PBE run on orthorhombic potassium gold tin germanide KAu4SnGe (space group #46) (remark: doubtful: the cell and its end members may not have kept one structure) finished: energy of mixing from KAu4Sn2 and KAu4Ge2 in the I4/mcm structure = 4.322 meV/atom